Experimentally, Nb2O5 (B, C2/c) has a refractive index of 2.64 (at 632.8 nm). R-diniobium pentoxide was studied in HSE06+BSE, where its ground-state direct-exciton binding energy equals 0.998 eV and its refractive index at 589 nm including excitonic effects equals 2.248.